adsorbed Al(N(CH$_3$)$_2$)2Cp on the aluminum-terminated (100) face of NiAl
functional: r²SCAN+rVV10//rev-vdW-DF2
remark: the same calculation in rev-vdW-DF2 missed its lab check on binding energies; an adsorbate's ring lies on the surface, and has nearly left its metal
G$_{ads}$ (harmonic), 10 Pa, 200 °C: -2.74 eV
G$_{ads}$ (harmonic), 10 Pa, 300 °C: -2.35 eV
G$_{ads}$ (harmonic), 10 Pa, 400 °C: -1.97 eV

3C-silicon carbide, interstitial Cr, charge +1, 5 unpaired electrons, no free-carrier scattering, 1e20 defects/cm³
functional: r²SCAN + T-matrix and Boltzmann transport
remark: this method missed its lab check on dopants that give free carriers; the defect's scattering is probably a little low; leaves out scattering by the defect's spin or reorientation; may not be converged in the phonon mesh
κ$_L$ at 200 K: 325 W/(m K)
κ$_L$ at 400 K: 173 W/(m K)
κ$_L$ at 600 K: 123 W/(m K)

bare α-Al2O3(0001), etch step *AlF2 + HF(g) → *AlF2-F + H (on 1 O), where F is shared with Al (HF splitting its H-F bond; once the site has reacted with 2 HF), 1.37 nm² cell
functional: r²SCAN+rVV10
difference in zero-point vibrational energy between the product and the separated reactants: 0.09 eV

aqueous Sn-O scission with H$_3$PO$_4$ as the etching species (SnF$_3$-OSn(OH)$_3$ cluster for SnO$_2$), 3 further explicit waters, etchant at 1 mol/L, a path on which the metal first binds the new group
functional: ωB97M-V/C-PCM//B3LYP-D4
remark: this method missed its lab check; the change with temperature is unreliable; rough, as its top isn't a saddle; the metal has fewer neighbors than in many solids, so may react far more easily than its film; the metal may hold too few waters; ωB97M-V's barriers on metals are below measured ones; forms with a further bridge, which can be much lower, were left out
log10 of the pseudo-first-order Eyring rate constant per bond in s⁻¹ at 80 °C and 1 mol/L etchant: 1.2
log10 of the pseudo-first-order Eyring rate constant per bond in s⁻¹ at 160 °C and 1 mol/L etchant: 3.2